Simulation summary

| Formula | Space group | System | Functional | Remark | Result |
|---|---|---|---|---|---|
| gallium(III) nitride (GaN) | P63mc | Na_i at a pure-edge threading dislocation with b = 1/3⟨11-20⟩, Burgers vector 1/3⟨11-20⟩, line along [0001], glide plane (1-100), core structure: 8 ring, one defect per 10.4 Å of line | r²SCAN | not checked against measurements | core-site defect level (+1/-1) above bulk Ev 1.59 eV |
| SiC | F-43m | Ni on Si's site at the C core of the 90° Shockley partial, Burgers vector 1/6⟨112⟩, line along ⟨110⟩, glide plane (111), core structure: glide set, with the double-period reconstruction, one defect per 12.3 Å of line | r²SCAN | not checked against measurements | core-site defect level (0/-1) above bulk Ev 1.01 eV; Fermi level above the bulk VBM at which the defect in the bulk changes between charge states +2 and +1 0.03 eV; Fermi level above the bulk VBM at which the defect in the bulk changes between charge states +1 and 0 0.41 eV; Fermi level above the bulk VBM at which the defect in the bulk changes between charge states 0 and -1 0.86 eV |
| gallium(III) arsenide (GaAs) | F-43m | Ga_As at the Ga-core Lomer edge dislocation, Burgers vector 1/2⟨110⟩, line along ⟨110⟩, glide plane (001), core structure: 5/7 ring, one defect per 16.0 Å of line | r²SCAN | not checked against measurements; the crystal between the cell's cores is strongly sheared | Fermi level above the bulk VBM at which the defect in the bulk changes between charge states +1 and 0 0.05 eV; Fermi level above the bulk VBM at which the defect in the bulk changes between charge states 0 and -1 0.21 eV; Fermi level above the bulk VBM at which the defect in the bulk changes between charge states -1 and -2 0.52 eV |